the reaction MoF6* → MoF5* + F* on Si-terminated tetragonal MoSi2(112) precovered with 6.5 Cl per nm² (1.24 nm² cell) was studied in r²SCAN+rVV10//rev-vdW-DF2 (remark: the same calculation in rev-vdW-DF2 missed its lab check on clean surfaces' barriers; the surface itself rearranges; the layer rearranges into a higher form than its reference, and a lower one may exist; may include a further rebuilding of the surface; it binds differently on the clean surface; the clean surface's value is doubtful), where its coverage-induced shift of the transition-state energy from its clean-surface value, both relative to the gas phase equals 1.48 eV.
the reaction Mo((CH3)3CN)2Cl2* + Zn* → Mo((CH3)3CN)2Cl* + ZnCl* on Mo(110) precovered with 14.3 Zn per nm² (supercell area of 1.75 nm²) was studied in rev-vdW-DF2 (remark: this method missed its lab check on clean surfaces' barriers; the clean surface was searched harder than the layer), where its coverage-induced shift of the transition-state energy from its clean-surface value, both relative to the gas phase equals 4.18 eV.
the reaction Ru(C2H5)Cp(CO)2* → Ru(C2H5)Cp(CO)* + CO* on Ru(10-15) precovered with 4.1 C2H5 per nm² (1.69 nm² cell) was studied in RPBE//rev-vdW-DF2 (remark: it binds differently on the clean surface), where its coverage-induced shift of the transition-state energy from its clean-surface value, both relative to the gas phase equals 2.02 eV.
Within optB88-vdW//rev-vdW-DF2, the reaction Rh(EtCp)(cod)* → Rh(cod)* + (EtCp)* on Rh(111) precovered with 5.7 CO per nm² (1.57 nm² cell, cod: 1,5-cyclooctadiene) (remark: the same calculation in rev-vdW-DF2 missed its lab check on clean surfaces' barriers; the clean surface's value is doubtful; the saddle is mainly another motion than the bond's breaking) is found to have a coverage-induced shift of the transition-state energy from its clean-surface value, both relative to the gas phase of -1.50 eV.
Within r²SCAN+rVV10//rev-vdW-DF2, the reaction Ir(MeCp)(chd)* → Ir(chd)* + (MeCp)* on Ir(211) precovered with 7.7 CO per nm² (1.82 nm² cell, chd: 1,3-cyclohexadiene) (remark: the same calculation in rev-vdW-DF2 missed its lab check on clean surfaces' barriers; it binds differently on the clean surface) is found to have a coverage-induced shift of the transition-state energy from its clean-surface value, both relative to the gas phase of 2.49 eV.
the elementary step SiH3Cl* → SiH2Cl* + H* on the Si termination of NiSi2(111) at 9.5 nm⁻² Cl precoverage (supercell area of 1.15 nm²) was studied in RPBE//rev-vdW-DF2 (remark: the surface itself rearranges; the layer rearranges into a higher form than its reference, and a lower one may exist; it binds differently on the clean surface), where its coverage-induced shift of the transition-state energy from its clean-surface value, both relative to the gas phase equals 2.10 eV.
Within optB88-vdW//rev-vdW-DF2, the HCl* to Cl* + H* step over Si-terminated Mo3Si(110) pre-covered by C at 8.9 per nm² (supercell area of 1.35 nm²) (remark: the same calculation in rev-vdW-DF2 missed its lab check on clean surfaces' barriers; the surface itself rearranges; may include a further rebuilding of the surface; the clean surface's value is doubtful) is found to have a coverage-induced shift of the transition-state energy from its clean-surface value, both relative to the gas phase of 0.17 eV.
the reaction Al(C2H5)3* → Al(C2H5)2* + C2H5* on Al/Ni-terminated NiAl(110) precovered with 3.0 (EtCp) per nm² (1.64 nm² cell) was studied in rev-vdW-DF2 (remark: this method missed its lab check on clean surfaces' barriers; it binds differently on the clean surface; the clean surface's cell may differ in width), where its coverage-induced shift of the transition-state energy from its clean-surface value, both relative to the gas phase equals 1.43 eV.
Within optB88-vdW//rev-vdW-DF2, the reaction Ti(N(CH3)2)2Cl2* + Si* → Ti(N(CH3)2)2Cl* + SiCl* on Si-terminated C54-TiSi2(111) precovered with 8.8 Si per nm² (supercell area of 1.82 nm²) (remark: the same calculation in rev-vdW-DF2 missed its lab check on clean surfaces' barriers; the search may have missed a lower arrangement of the layer; the barrier may be too low, as DFT didn't follow the whole path; it binds differently on the clean surface; the clean surface's cell may differ in width) is found to have a coverage-induced shift of the transition-state energy from its clean-surface value, both relative to the gas phase of 0.16 eV.
the splitting of surface-bound WOF4 into adsorbed WOF3 and one fluorine adatom on the silicon-terminated (112) face of tetragonal WSi2 precovered with 6.4 chlorine atoms per square nanometer (supercell area of 1.24 nm²) was studied in r²SCAN+rVV10//rev-vdW-DF2 (remark: the same calculation in rev-vdW-DF2 missed its lab check on clean surfaces' barriers; the layer has a lower arrangement that the search missed; the surface itself rearranges; may include a further rebuilding of the surface; it binds differently on the clean surface; the clean surface's value is doubtful), where its coverage-induced shift of the transition-state energy from its clean-surface value, both relative to the gas phase equals 1.01 eV.
the elementary step Si3H8* → SiH3SiH2SiH2* + H* on the Ni/Si-terminated NiSi(111) surface precovered by 1.9 Me-amd nm⁻² (1.54 nm² cell, Me-amd: N,N'-dimethylacetamidinate) was studied in optB88-vdW//rev-vdW-DF2 (remark: the same calculation in rev-vdW-DF2 missed its lab check on clean surfaces' barriers; the layer rearranges into a higher form than its reference, and a lower one may exist; the search may have missed a lower arrangement of the layer; the saddle is mainly another motion than the bond's breaking; a reactant or product has no intact minimum; the clean surface's cell may differ in width; it binds differently on the clean surface), where its coverage-induced shift of the transition-state energy from its clean-surface value, both relative to the gas phase equals 0.21 eV.